With DFT (r2SCAN), we obtain for Fe on the Al site in ScAl in Pm-3m, no. 221 a QTAIM atomic charge q(Fe) of -1.33 e, a Fe magnetic moment of 2.33 Bohr magnetons, a relaxation volume ΔV_rel of -3.3 Å^3, a shortest Fe-Sc interatomic distance of 2.85 Å and a shortest Fe-Al interatomic distance of 3.34 Å.